Calculated properties

We ran PW6B95-D3(BJ)//ωB97X-D3(BJ) on the gas-phase silylation Ir(cod)Cp + SiH4 → Ir(SiH3)(cod) + CpH (cod: 1,5-cyclooctadiene) (remark: not checked against measurements; a lower saddle may exist) and found that its enthalpy of the singlet transition state for step 2 of 2 relative to the separated reactants at 298 K is 125.4 kJ/mol.

When the gas-phase reaction Ru(EtCp)(dmpd) + SiH(NH2)3 → RuH(EtCp) + Si(NH2)3(CH(C(CH2)(CH3))2) (second reactant: a molecular model of a hydride on nitride; surface modeled: silicon nitride; dmpd: 2,4-dimethylpentadienyl) is calculated with ωB97M-V//ωB97X-D3(BJ) (remark: not checked against measurements; DFT didn't confirm the whole path; the saddle lies below the separated products; part of the path wasn't followed, so the barrier may be higher), the activation enthalpy ΔH‡ at 298 K relative to separated reactants (singlet pathway) is 116.2 kJ/mol.

When Ta(NH2)Br4 + NH3 → Ta(NH2)2Br3 + HBr (gas-phase protonolysis) is calculated with ωB97M-V//ωB97X-D3(BJ) (remark: this method missed its lab check on activation energies), the enthalpy of the singlet transition state for step 2 of 2 relative to the separated reactants at 298 K is 28.4 kJ/mol.

We ran ωB97M-V//ωB97X-D3(BJ) on the ligand redistribution Ru(CH3)2Cl2(g) + Al(CH3)3(g) → Ru(CH3)3Cl(g) + Al(CH3)2Cl(g) (remark: not checked against measurements) and found that its TS enthalpy at 298 K vs. separated reactants (triplet path, step 2 of 2) is -92.3 kJ/mol.

When the gas-phase ligand exchange Ir(Me-amd)(CO)2 + Al(CH3)3 → Ir(CH3)(CO)2 + Al(Me-amd)(CH3)2 (Me-amd: N,N'-dimethylacetamidinate) is calculated with PBE0-D3(BJ)//ωB97X-D3(BJ) (remark: not checked against measurements; one step's saddle wasn't found in DFT), the enthalpy of the singlet transition state for step 1 of 2 relative to the separated reactants at 298 K is -32.4 kJ/mol.

We ran PW6B95-D3(BJ)//ωB97X-D3(BJ) on the gas-phase exchange Ru(CH2CHCH2)2(cod) + AlCl3 = Ru(CH2CHCH2)(cod)Cl + Al(CH2CHCH2)Cl2 (cod: 1,5-cyclooctadiene) (remark: not checked against measurements) and found that its enthalpy of the singlet transition state for step 1 of 2 relative to the separated reactants at 298 K is 3.6 kJ/mol.

When the gas-phase oxygen transfer RhCl(PF3)2 + N2O → RhOCl(PF3)2 + N2 is calculated with r²SCAN-D4//ωB97X-D3(BJ) (remark: the same calculation in ωB97M-V missed its lab check on activation energies; a lower saddle may exist; part of the path wasn't followed, so the barrier may be higher; a far lower saddle may exist), the enthalpy of activation at 298 K from the separated reactants, triplet pathway is 148.0 kJ/mol.

We ran PBE0-D3(BJ)//ωB97X-D3(BJ) on the insertion reaction MoBr4 + SiF2 → Mo(SiBrF2)Br3 in the gas phase (remark: the same calculation in ωB97M-V missed its lab check on activation energies; a lower saddle may exist) and found that its TS enthalpy at 298 K vs. separated reactants (triplet path, step 2 of 2) is -82.3 kJ/mol.

We ran CCSD(T)//ωB97X-D3(BJ) on the ligand redistribution YCl3(g) + SiH2Cl2(g) → YHCl2(g) + SiHCl3(g) (remark: not checked against measurements; its basis overbinds saddles with such heavy atoms, so the barrier is probably too low) and found that its enthalpy of the singlet transition state for step 1 of 2 relative to the separated reactants at 298 K is 36.8 kJ/mol.

When the gas-phase ligand exchange Co(Me-amd)2 + SiH2Cl2 → Co(Me-amd)Cl + SiH2ClN(C(CH3)(NCH3))(CH3) (Me-amd: N,N'-dimethylacetamidinate) is calculated with PBE0-D3(BJ)//ωB97X-D3(BJ) (remark: not checked against measurements; DFT didn't confirm the whole path), the ΔH≠ at T = 298 K, quartet spin surface, step 2 of 2, relative to separated reactants is -36.1 kJ/mol.

We ran PW6B95-D3(BJ)//ωB97X-D3(BJ) (ωB97X-V for some structures) on the ligand redistribution Co(CH2CHCH2)(CO)3(g) + BCl3(g) → CoCl(CO)3(g) + BCl2CH2CHCH2(g) (remark: not checked against measurements; part of the path wasn't followed, so the barrier may be higher) and found that its enthalpy of the singlet transition state for step 2 of 2 relative to the separated reactants at 298 K is 5.7 kJ/mol.

We ran r²SCAN-D4//ωB97X-D3(BJ) on the gas-phase ligand exchange IrCl3 + SiH2Cl2 → IrHCl2 + SiHCl3 (remark: not checked against measurements; strong spin-orbit coupling is left out) and found that its TS enthalpy at 298 K vs. separated reactants (triplet path, step 2 of 2) is -98.5 kJ/mol.

We ran ωB97M-V//ωB97X-D3(BJ) on gas-phase protolytic ligand exchange between PtF6 and (CH3)2NNH2 forming Pt(CH3N(CH3)NH)F5 and HF (remark: this method missed its lab check on activation energies; one step's saddle wasn't found in DFT; strong spin-orbit coupling is left out) and found that its enthalpy of the singlet transition state for step 2 of 2 relative to the separated reactants at 298 K is -459.6 kJ/mol.

When the ligand redistribution PtF6(g) + SiCl4(g) → PtClF5(g) + SiCl3F(g) is calculated with ωB97M-V//ωB97X-D3(BJ) (remark: not checked against measurements; DFT didn't confirm the whole path; strong spin-orbit coupling is left out), the TS enthalpy at 298 K vs. separated reactants (triplet path, step 2 of 2) is -69.3 kJ/mol.

When the gas-phase ligand exchange Ni(CH2CHCH2)Cp + SiF4 → NiCpF + SiF3CH2CHCH2 is calculated with PBE0-D3(BJ)//ωB97X-D3(BJ) (remark: not checked against measurements; spin-contaminated), the enthalpy of the singlet transition state for step 1 of 2 relative to the separated reactants at 298 K is 118.5 kJ/mol.

We ran r²SCAN-D4//ωB97X-D3(BJ) on the gas-phase protolysis WHCp2F + HF → WCp2F2 + H2 (remark: the same calculation in ωB97M-V missed its lab check on activation energies; DFT didn't confirm the whole path; part of the path wasn't followed, so the barrier may be higher) and found that its activation enthalpy ΔH‡ at 298 K relative to separated reactants (singlet pathway) is 122.9 kJ/mol.

When the ligand redistribution BBr3(g) + Al(CH3)2Cl(g) → BBr2Cl(g) + Al(CH3)2Br(g) is calculated with PW6B95-D3(BJ)//ωB97X-D3(BJ) (remark: not checked against measurements), the enthalpy of the singlet transition state for step 1 of 2 relative to the separated reactants at 298 K is -22.4 kJ/mol.

When the gas-phase oxidative addition Rh(acac) + H2S → RhH(acac)(SH) (acac: acetylacetonate) is calculated with PW6B95-D3(BJ)//ωB97X-D3(BJ) (remark: the same calculation in ωB97M-V missed its lab check on activation energies; a ground state's spin is unsure), the enthalpy of the singlet transition state for step 2 of 2 relative to the separated reactants at 298 K is -113.7 kJ/mol.

When the gas-phase ligand exchange MoO2(acac)2 + BCl3 → MoO2(acac)Cl + BCl2OC(CH3)(CHC(CH3)(O)) (acac: acetylacetonate) is calculated with r²SCAN-D4//ωB97X-D3(BJ) (remark: not checked against measurements; part of the path wasn't followed, so the barrier may be higher), the activation enthalpy ΔH‡ at 298 K relative to separated reactants (singlet pathway) is 30.5 kJ/mol.

When the ligand redistribution HfCl4(g) + SiF4(g) → HfCl3F(g) + SiClF3(g) is calculated with r²SCAN-D4//ωB97X-D3(BJ) (remark: not checked against measurements; part of the path wasn't followed, so the barrier may be higher), the activation enthalpy ΔH‡ at 298 K relative to separated reactants (singlet pathway) is 60.3 kJ/mol.

When the gas-phase ligand exchange Ir(acac)(cod) + Al(CH3)3 → Ir(CH3)(cod) + Al(acac)(CH3)2 (acac: acetylacetonate, cod: 1,5-cyclooctadiene) is calculated with ωB97M-V//ωB97X-D3(BJ) (remark: not checked against measurements; a lower saddle may exist), the enthalpy of the singlet transition state for step 1 of 2 relative to the separated reactants at 298 K is -58.2 kJ/mol.

We ran r²SCAN-D4//ωB97X-D3(BJ) on the gas-phase ligand exchange NbCp(CO)4 + Al(CH3)3 → Nb(CH3)(CO)4 + Al(CH3)2Cp (remark: not checked against measurements; the saddle lies below the separated products; part of the path wasn't followed, so the barrier may be higher) and found that its activation enthalpy ΔH‡ at 298 K relative to separated reactants (singlet pathway) is 145.6 kJ/mol.

We ran CCSD(T)//ωB97X-D3(BJ) on the ligand redistribution ReF6(g) + AlH3(g) → ReHF5(g) + AlH2F(g) (remark: not checked against measurements; strong spin-orbit coupling is left out; its basis overbinds saddles with such heavy atoms, so the barrier is probably too low) and found that its enthalpy of TS 2 of 2 at 298 K relative to the separated reactants, doublet surface is -121.6 kJ/mol.

When the insertion reaction AlCl3 + GeH2 → Al(GeH2Cl)Cl2 in the gas phase is calculated with CCSD(T)//ωB97X-D3(BJ) (remark: the same calculation in ωB97M-V missed its lab check on activation energies; its basis overbinds saddles with such heavy atoms, so the barrier is probably too low), the enthalpy of the singlet transition state for step 2 of 2 relative to the separated reactants at 298 K is -101.8 kJ/mol.

When the gas-phase oxidative addition Ru(Me-amd)2(CO) + HI → RuH(Me-amd)2I(CO) (Me-amd: N,N'-dimethylacetamidinate) is calculated with ωB97M-V//ωB97X-D3(BJ) (remark: this method missed its lab check on activation energies), the enthalpy of the singlet transition state for step 2 of 2 relative to the separated reactants at 298 K is -59.0 kJ/mol.

When the ligand redistribution WH2F4(g) + AlH3(g) → WH3F3(g) + AlH2F(g) is calculated with ωB97M-V//ωB97X-D3(BJ) (remark: not checked against measurements; part of the path wasn't followed, so the barrier may be higher), the activation enthalpy ΔH‡ at 298 K relative to separated reactants (singlet pathway) is -60.6 kJ/mol.

We ran PBE0-D3(BJ)//ωB97X-D3(BJ) on the ligand redistribution InCl3(g) + BBr3(g) → InBrCl2(g) + BBr2Cl(g) (remark: not checked against measurements) and found that its enthalpy of the singlet transition state for step 1 of 2 relative to the separated reactants at 298 K is -23.7 kJ/mol.

When the ligand redistribution TaF5(g) + In(CH3)3(g) → Ta(CH3)F4(g) + In(CH3)2F(g) is calculated with PBE0-D3(BJ)//ωB97X-D3(BJ) (remark: not checked against measurements), the enthalpy of the singlet transition state for step 2 of 2 relative to the separated reactants at 298 K is -47.9 kJ/mol.

When the ligand exchange Rh(acac)(COD) + BCl3 → Rh(COD)Cl + BCl2OC(CH3)(CHC(CH3)(O)) in the gas phase (acac: acetylacetonate, cod: 1,5-cyclooctadiene) is calculated with PW6B95-D3(BJ)//ωB97X-D3(BJ) (remark: not checked against measurements), the enthalpy of the singlet transition state for step 2 of 2 relative to the separated reactants at 298 K is -38.2 kJ/mol.